Simulation summary

[vdW-DF-cx] rhombohedral GeILa in R-3m: heat of formation = -1.16 eV per atom
[DFT (r2SCAN)] cubic Mg3Sc in I-43m: heat of formation = 0.01 eV per atom
[r2SCAN+rVV10] tetragonal Au4Lu in I4/m: heat of formation = -0.62 eV per atom
[r2SCAN+rVV10] monoclinic Cl6ErMgNa in C2: heat of formation = -2.40 eV per atom
[r2SCAN+rVV10] ThCr2Si2-type As2BaPd2 in I4/mmm: heat of formation = -0.84 eV per atom
[vdW-DF3-opt2] CdAl2Te4 in P3m1: heat of formation = -0.34 eV per atom
[r2SCAN+rVV10] tetragonal Ba3Nb8O13 in I4/mmm: heat of formation = -2.74 eV per atom
[DFT-PBEsol] tetragonal As2NdNi2 in P4/nmm: heat of formation = -0.88 eV per atom
[DFT (r2SCAN)] Hf5Sn3H8 in P4/mmm: heat of formation = -0.42 eV per atom
[r2SCAN+rVV10] cubic Ba3InN in Pm-3m: heat of formation = -0.55 eV per atom
[r2SCAN+rVV10] monoclinic Ag3Te2Tl in C2/m: heat of formation = -0.16 eV per atom
[DFT (r2SCAN)] CrB-type GaLa: heat of formation = -0.69 eV per atom
[DFT (r2SCAN)] trigonal ILaSiY in P3m1: heat of formation = -1.04 eV per atom
[DFT (r2SCAN)] hexagonal barium zinc oxysulfide (BaZnOS) in P63mc: heat of formation = -1.99 eV per atom
[DFT (r2SCAN)] tetragonal Ge4O12Zn2Zr in P4/nbm: heat of formation = -2.09 eV per atom
[r2SCAN+rVV10] orthorhombic BeRb2S2 in Ibam: heat of formation = -1.32 eV per atom